compound; symmetry; method; elastic modulus C33 [GPa]; elastic modulus C44 [GPa]; ν_H; v_L (polycrystal) [km s⁻¹]; shear sound speed (polycrystalline) [km s⁻¹]; Debye temperature from elastic constants [K]
NiAs-type MgSe; P63/mmc; LDA; 150.7; 32.62; 0.271; 5.236; 2.933; 359.7